First-principles data

When LaNiSn in C2/m is calculated with r²SCAN, the colour CIELAB (L*) is 74, the colour CIELAB (a*) is -1, the colour CIELAB (b*) is 3 and the colour CIELAB (C*) is 4.
We ran r²SCAN on CaAl2SiO6 in C2/c and found that its hole mass (at 16° from a) is 2.1 m_e, its hole mass (along b) is 4.5 m_e and its hole mass (at 16° from the normal to the ab plane) is 6.3 m_e.
We ran r²SCAN on WMoRh4 in C2/m and found that its nearest neighbours (Mo–Rh) is 2.71 Å and its nearest neighbours (W–Rh) is 2.71 Å.
We ran r²SCAN on Ca4RhPd in C2/c and found that its nearest neighbours (Ca–Rh) is 2.87 Å and its nearest neighbours (Ca–Pd) is 2.95 Å.
We ran r2SCAN+rVV10 on Fr2NaTmCl6 in Fm-3m and found that its volume is 30.1 Å³/atom.
We ran r²SCAN on CaGa2SnO6 in R3 and found that its distance to the next valence band is 0.04 eV.
We ran r²SCAN on Ti2Pd2Zn in P4/mbm and found that its quadrupole coupling size (Pd) is 116 MHz, its highest NQR line (Pd) is 34.7 MHz, its field gradient Vzz (Zn) is 4.17 ×10²¹ V/m², its field gradient's asymmetry (Zn) is 0.00, its quadrupole coupling size (Zn) is 12.3 MHz and its highest NQR line (Zn) is 3.69 MHz.
When Ca2Ir4InSn3 in P-4m2 is calculated with r²SCAN, the interband ε2 (0.5 eV) is 74, the interband ε2 (0.75 eV) is 49, the interband ε2 (1 eV) is 33, the interband ε2 (1.25 eV) is 28, the interband ε2 (1.5 eV) is 23 and the interband ε2 (2 eV) is 17.
When BaRuZnH6 in P312 is calculated with r²SCAN, the electron density of states mass is 2.0 m_e, the effective density of conduction states at 300 K is 7.1e+19 per cm³, the distance to the next conduction band is 2.92 eV, the hole mass is 4.7 m_e, the hole density of states mass is 14 m_e and the effective density of valence states at 300 K is 1.3e+21 per cm³.
When Sc2Pd2Si3 in Cmcm is calculated with r²SCAN, the mean Bader basin volume (Sc) is 11.3 Å³, the mean Bader basin volume (Pd) is 18.9 Å³ and the mean Bader basin volume (Si) is 18.1 Å³.
We ran r2SCAN+rVV10 on Sr4SbAsI2 in P2/m and found that its hole mass (along b) is 0.41 m_e, its hole mass (at 10° from [101]) is 3.8 m_e and its hole mass (at 11° from [10−1]) is 14 m_e.
We ran r2SCAN+U+rVV10 on TlSrMnI5 in C2/c and found that its mean Bader charge (Tl) is 0.67 e, its mean Bader charge (Sr) is 1.54 e, its mean Bader charge (Mn) is 1.18 e and its mean Bader charge (I) is -0.68 e.
We ran r²SCAN on CuMg14ZnO16 in P4/mmm and found that its bulk over shear modulus is 1.39, its longitudinal sound speed is 9.06 km/s, its transverse sound speed is 5.49 km/s, its mean sound speed is 6.07 km/s, its Debye temperature is 858 K and its minimum lattice thermal conductivity is 2.5 W/(m K).
We ran r2SCAN+rVV10 shifted to the HSE06 gap on C20H28N6O6S2 in P-1 and found that its refractive index at 589 nm (at 16° from b) is 1.60, its refractive index at 589 nm (at 41° from a) is 1.79 and its refractive index at 589 nm (at 25° from c) is 1.93.
When Al(NH3)2I3 in C2/m is calculated with r2SCAN+rVV10, the electron density of states mass is 0.46 m_e, the effective density of conduction states at 300 K is 7.8e+18 per cm³, the distance to the next conduction band is 1.59 eV, the hole mass is 1.9 m_e, the hole density of states mass is 4.2 m_e and the effective density of valence states at 300 K is 2.2e+20 per cm³.
When ZnAl2Te4 in P-42m is calculated with r2SCAN+rVV10, the bulk over shear modulus is 1.73, the longitudinal sound speed is 3.83 km/s, the transverse sound speed is 2.19 km/s, the mean sound speed is 2.43 km/s, the Debye temperature is 232 K and the minimum lattice thermal conductivity is 0.47 W/(m K).